Computed values

Within HSE06, monoclinic MgTeO$_4$ [P2$_1$/c, No. 14] (remark: without LO-TO splitting) is found to have a highest phonon wavenumber at q = 0 (without LO–TO splitting) of 814 cm⁻¹.
Within HSE06, palmierite-type Sr$_3$(PO$_4$)$_2$ is found to have a computed minimum direct band gap of 7.61 eV and a computed E$_g$ (with SOC) of 7.43 eV.
Within Boltzmann equation in r2SCAN, triclinic Ca$_2$Nb$_2$O$_7$ [P$\bar{1}$, No. 2] is found to have a wave-like tunneling fraction of the lattice thermal conductivity at 300 K from the Boltzmann transport equation with r2SCAN of 19.90 %, a κ$_{ph}$ anisotropy (most conductive over least conductive direction) at T = 300 K in r2SCAN of 1.34, a lattice thermal conductivity along the least conductive direction at 300 K (r2SCAN) of 2.23 W/m·K, a mean fractional phonon linewidth ⟨Γ/ω⟩ at T = 300 K from r²SCAN of 3.0 % and a r2SCAN BTE lattice thermal conductivity at 300 K, averaged over x, y and z of 2.56 W/m·K.
monoclinic Sc$_5$Rh [C2/m, No. 12] was studied in r2SCAN, where its density equals 4.09 g cm⁻³, its energy relative to competing phases equals 51 meV atom⁻¹ and its D(E$_F$) equals 0.81 per eV per atom.
Within r2SCAN+rVV10, the rhombohedral Li$_3$YIn$_4$(0001) surface [R$\bar{3}$m, No. 166] is found to have a surface formation energy of 0.84 J m⁻².
tetragonal BiSc$_4$Te$_3$ [I4/mmm, No. 139] was studied in r2SCAN, where its volume equals 25.9 Å^3/atom.
Within r2SCAN+rVV10, monoclinic CsGaSe$_3$ [P2$_1$/c, No. 14] is found to have a rigidity modulus of 7 GPa and a modulus of elasticity of 19 GPa.
Ag3K2P2Rb (0001) [R-3m, rhombohedral] was studied in r2SCAN+rVV10, where its surface formation energy equals 0.40 J m⁻².